3C-SiC [F-43m], B on C's site next to a vacancy of C, 3C polytype, charge 0, spin 1/2, about Cs symmetry, nucleus: C with 4 Si at 1.86 to 1.90 Å, 4.83 Å from the atom with the most spin, mean of 2 alike by PBEsol on HSE06 geometries (remark: not a gapped ground state in this method) => isotropic HFCC for ¹³C 13.5 MHz, b(¹³C) (where A∥ = a + 2b) 1.75 MHz, Voronoi spin population of the atom 0.019 electrons
carbon [Fd-3m, #227], Ga<sub>C</sub> defect, charge +1, spin 1, about C3v symmetry, nucleus: C with 4 C at 1.52 to 1.55 Å, 2.34 Å from the atom with the most spin, mean of 3 alike by HSE06 (remark: probably depends on the cell's size) => isotropic HFCC for ¹³C 5.79 MHz, b(¹³C) (where A∥ = a + 2b) 2.23 MHz, Voronoi spin population of the atom 0.031 electrons, site-projected net spin of s character (PAW sphere) 0.002 electrons, p-projected spin magnetization within the atom's PAW sphere 0.023 electrons